First-principles data

K3Cs3GeI8 (space group R-3m) | r2SCAN+rVV10 | field gradient Vzz (Cs): -6.16 ×10²¹ V/m² | field gradient's asymmetry (Cs): 0.48 | quadrupole coupling size (Cs): 0.511 MHz | highest NQR line (Cs): 0.107 MHz | field gradient Vzz (K): 0.89 ×10²¹ V/m² | field gradient's asymmetry (K): 0.39
GaCu2S3 (space group Imm2) | DFT-r2SCAN | energy of formation: -0.58 eV per atom
Nb4Pb3O13 (space group R3m) | DFT-r2SCAN | calculated band gap: 3.20 eV [lab value: Nb4Pb3O13 (phase not stated): band gap = 2.95 eV]
GaCoHf (space group P-62m) | DFT-r2SCAN | mean Bader basin volume (Hf): 13.6 Å³ | mean Bader basin volume (Co): 15.9 Å³ | mean Bader basin volume (Ga): 15.7 Å³
Fe2Co3Pt2 (space group C2/m) | DFT-r2SCAN | plasma frequency: 5.16 eV | rms Fermi velocity: 5.01 ×10⁵ m/s | resistivity times mean free path: 11.9 ×10⁻¹⁶ Ω m² | lowest plasma frequency: 4.92 eV | highest plasma frequency: 5.61 eV | resistivity times mean free path along best axis: 10.3 ×10⁻¹⁶ Ω m²
Ba5PtSe4 (space group I4/mmm) | r2SCAN+rVV10 | elastic constant (C11): 69.4 GPa | elastic constant (C12): 39.6 GPa | elastic constant (C13): 13.7 GPa | elastic constant (C33): 95.0 GPa | elastic constant (C44): 15.4 GPa | elastic constant (C66): 40.7 GPa
Ag2Co2GeO6 (space group C2/m) | r2SCAN+U | mean Bader charge (Ag): 0.68 e | mean Bader charge (Co): 1.48 e | mean Bader charge (Ge): 2.47 e | mean Bader charge (O): -1.13 e
C24H24O18Yb2 (space group P-1) | r2SCAN+rVV10 | mean Bader charge (Yb): 2.30 e | mean Bader charge (H): 0.36 e | mean Bader charge (C): 0.41 e | mean Bader charge (O): -1.28 e
CaP3 (space group C2/m) | DFT-r2SCAN | mean electron mass: 0.40 electron masses
MnSnTe2 (space group R-3m) | r2SCAN+rVV10 | states at the Fermi level: 0.042 per eV per atom
VCoCs2Se4 (space group Fddd) | r2SCAN+rVV10 | nearest neighbours (V–Se): 2.31 Å | nearest neighbours (Co–Se): 2.37 Å | nearest neighbours (Cs–Se): 3.61 Å
Ga3FeSr2 (space group P6_3/mmc) | DFT-r2SCAN | mean Bader charge (Sr): 1.27 e | mean Bader charge (Fe): -0.20 e | mean Bader charge (Ga): -0.78 e
GaCo6Ti5 (space group Immm) | DFT-r2SCAN | electrons per atom (filled shells, Ti 3d): 2.9 | band centre from the Fermi level (filled shells, Ti 3d): -2.44 eV | electrons per atom (filled shells, Co 3d): 7.8 | band centre from the Fermi level (filled shells, Co 3d): -2.53 eV | electrons per atom (filled shells, Ga 4s): 1.3 | band centre from the Fermi level (filled shells, Ga 4s): -7.53 eV
C14H18N2OS (space group P-1) | r2SCAN+rVV10 | energy above hull: 169 meV/atom | cohesive energy: 4.70 eV/atom | density: 1.28 g/cm³
PtPd2ZnO6 (space group Cmmm) | DFT-r2SCAN | permittivity at 633 nm (ε1): 9.7 | permittivity at 633 nm (ε2): 17
Ru4MnHf5 (space group P4/mmm), 99Ru Mössbauer spectrum | DFT-r2SCAN | mean isomer shift against Ru metal: -0.08 mm/s
GaZnCa2 (space group P4/mmm) | DFT-r2SCAN | volume: 24.3 Å³ per atom
pyrite-type CuSe2 | DFT-r2SCAN | plasma frequency: 3.77 eV | rms Fermi velocity: 4.25 ×10⁵ m/s | resistivity times mean free path: 15.3 ×10⁻¹⁶ Ω m² [lab value: CuSe2 (phase not stated): plasma energy = 5.4 eV (approximate, free-carrier part with interband transitions removed, reflectivity Drude-oscillator fit)]
WCa2O5 (space group P2_1/c) | DFT-r2SCAN | elastic constant (C44): 47.6 GPa | elastic constant (C55): 41.2 GPa | elastic constant (C66): 63.2 GPa | elastic constant (C15): -4.9 GPa | elastic constant (C25): -10.4 GPa | elastic constant (C35): -8.4 GPa
Sc2SeS (space group P6_3/mmc) | DFT-r2SCAN | unscreened plasma energy of free electrons: 2.62 eV | least unscreened plasma energy over polarisations: 1.68 eV | lowest plasmon: 19.48 eV | plasmonic quality −ε1/ε2 at 633 nm: 0.67 | sunlight absorbed by an opaque piece: 43 % | daylight through a 10 nm film: 48 %
Fr3B12H12At (space group R-3m) | DFT-r2SCAN | energy of formation: -0.49 eV per atom
InAu3Ba2Ge4 (space group P-4m2) | DFT-r2SCAN | nearest neighbours (Au–Ge): 2.61 Å | nearest neighbours (In–Ge): 2.79 Å | nearest neighbours (Ba–Ge): 3.50 Å
Y2GeCl2 (space group P-3m1) | r2SCAN+rVV10 | energy of formation: -1.96 eV per atom
InPd5Se (space group P4/mmm) | DFT-r2SCAN | mean Bader basin volume (Pd): 16.9 Å³ | mean Bader basin volume (In): 14.7 Å³ | mean Bader basin volume (Se): 16.6 Å³